Simulation summary

We ran PBEsol at r2SCAN's lattice on the C_O-C_O associate in baddeleyite-type HfO2 (charge +2, at a 3-fold site of O, C1 symmetry) and found that its d(C–C) at the defect is 1.259 Å.